Computed values

Q: What does r2SCAN0 give for LuYO3 in P6_3/mmc?
A: The net magnetic moment is 0.00 μB/atom.

Task: estimate the r²SCAN result for PdZnIn in Pnma.
Answer: net magnetic moment 0.00 μB/atom